Computed values

LaGaAlSb3 in P3m1 / PET-MAD-S 1.6 (machine-learned potential) / E_form: -0.3 eV/atom
monoclinic Al6Sb5As in Pm / GGA-PBE (remark: doubtful: it includes the strain energy of another functional's geometry) / E_form: -0.2 eV/atom